{"compound": "Mg₂BeHg₉S₆Te₆", "space_group": "Cm", "method": "r2SCAN", "energy of formation [eV/atom]": -0.4}
{"compound": "RuIrO₄", "space_group": "Pmn2₁", "method": "SevenNet-0 (machine-learned potential)", "volume [Å³/atom]": 11}
{"compound": "TaSe₂", "space_group": "R-3m", "method": "r²SCAN+D3(BJ)", "density of states within about 0.2 eV of the Fermi level [states/eV per atom]": 0.533, "mean Fermi velocity [10⁵ m/s]": 5.038}
{"compound": "Cr₆IrRh", "space_group": "Pm-3", "system": "+1% isotropic strain within the (001) plane", "method": "PET-OMat-S (machine-learned potential)", "volume [Å³/atom]": 13}
{"compound": "PdCu4Ag2In2", "space_group": "C2/m", "method": "r2SCAN", "density [g/cm³]": 9.741, "mean distance to the nearest neighbour [Å]": 2.650, "lattice constant a [Å]": 9.245, "lattice constant b [Å]": 3.571, "lattice constant c [Å]": 8.822, "β of the conventional cell [°]": 109.3}
{"compound": "C₆H₁₄N₄O₄Te₂", "space_group": "P-1", "system": "at 2 GPa", "method": "rVV10", "calculated smallest direct gap [eV]": 1.317}
{"compound": "K₂TiN₂", "space_group": "P-3m1", "method": "PET-MAD-S 1.6 (machine-learned potential)", "volume [Å³/atom]": 19}
{"compound": "C₄H₆N₂Te₂Ge", "space_group": "Pmmn", "system": "at 1 GPa", "method": "DD-r²SCANH+SOC", "calculated band gap [eV]": 4.3}